Simulation summary

At the DFT-r2SCAN level, the (101) surface of BaScAs (P4/nmm) (15.9 Å film) shows an average nearest-neighbour interatomic distance of 2.941 Å, a z$_{max}$ − z$_{min}$ of the slab's atomic positions of 14.81 Å and a minimum atomic pair distance r$_{min}$ of 2.650 Å. At the DFT (LDA) level, the (0 1 0) surface plane of InAl$_4$As$_2$Sb$_3$ (Cm) (6.4 Å film) (remark: doubtful: it includes the strain energy of another functional's geometry) shows a specific surface energy of 0.73 J m-2. According to r²SCAN+rVV10, substitutional Ni on the Pd site in Pd$_3$In$_7$ (Im$\bar{3}$m) (1 in 12) has a density of states N(E) averaged over approximately E$_F$ ± 0.4 eV of 0.218 states/eV per atom. According to PBEsol+DMFT, Sc$_6$FeSe$_2$ (P$\bar{6}$2m) has a largest persistent d-electron local moment in the paramagnet of 0.327 μB, a maximum instantaneous local moment of a d shell of 1.809 μB and a mass enhancement m*/m of 1.075. According to DFT-PBEsol, Pb$_3$CdSSe$_3$ (Cm) (remark: without LO-TO splitting) has a maximum zone-center phonon frequency (no LO-TO splitting) of 188 1/cm. According to DFT-HSE06, the (1 1 0) surface plane of ordered Ba$_{0.5}$Sr$_{0.25}$Ca$_{0.25}$ (P4mm) (16.9 Å film) has a vacuum work function of 2.57 eV. According to SOGGA, Na substituting for Ga in chalcopyrite CuGaS2 (I-42d) (1 in 8) has a ΔE$_{sub}$ of 1.29 eV. According to DFT-PBEsol, neutral antisite La on the Ba sublattice in Ba$_2$LaFe$_3$O$_9$ (P$\bar{3}$m1) (45-atom cell, from the pure elements) has a defect formation enthalpy ΔH$_f$ of -2.52 eV.